Compound, Space group, Functional, Result
ScTeBr, C2/m, r²SCAN+D3(BJ), average Te-site bond length (3 nearest neighbors) 2.826 Å
francium silver oxide (FrAgO₂), Cmcm, r2SCAN meta-GGA, enthalpy of formation -0.73 eV atom⁻¹